Calculated properties

At the hybrid DFT (HSE06) level, an adatom of Bi on free-standing monolayer GaSe (remark: such sites, shapes and spins missed their lab check) shows a vertical height of Bi above the outermost atomic layer of the monolayer, charge state +1 of 2.48 Å, a Bader charge of the Bi atom in charge state +1 of 0.54 e, a net magnetic moment from spin at q = 0 of 3 Bohr magnetons, a nearest-neighbor Bi–Se distance in charge state 0 of 4.18 Å, a vertical height of Bi above the outermost atomic layer of the monolayer, charge state 0 of 3.57 Å and a Bader charge of the Bi atom in charge state 0 of 0.03 e.

At the harmonic transition-state theory on rev-vdW-DF2 level, breakdown of CH$_{2}$CCH already adsorbed on cobalt (0001) into CH$_{2}$C* and CH* (remark: this method missed its lab check on barriers) shows a log₁₀ of the forward rate constant k$_{f}$ (s⁻¹) at 200 °C of 2.3, a log₁₀ of the forward rate constant k$_{f}$ (s⁻¹) at 300 °C of 4.2, a log₁₀ of the forward rate constant k$_{f}$ (s⁻¹) at 400 °C of 5.5 and a base-10 logarithm of the per-site reverse rate constant in s⁻¹ at 300 °C and unit coverages of 6.5.

According to DFT (r2SCAN), AlAuY (Pnma) (r2SCAN cell and atomic positions, with c > a > b) has a Sharvin conductance per unit area through the (111) plane of 0.475 ×10¹⁵ S/m².

According to DFT (r2SCAN), an O atom (bonded to 3 In and 1 Zn; 3.58 Å from the defect) at an O vacancy holding one H (charge +1; as H on metal; the missing O was bonded to 3 In; nearest metals In at 1.8 Å, In at 2.1 Å, In at 3.5 Å, In at 3.6 Å and In at 3.6 Å) in amorphous In-Zn oxide (In:Zn = 2:1) (remark: not checked against measurements; a learned potential made the glass; includes a lasting rearrangement of the glass; without the cell's charged background, about 0.2 eV higher per unit of positive charge; with the core hole its sign may differ) has an O 1s XPS binding energy shift (initial-state approximation) referenced to the mean of all O sites in the defect-free film of 0.12 eV and an initial-state oxygen 1s core-electron binding energy minus that of the same atom without the defect of 0.06 eV.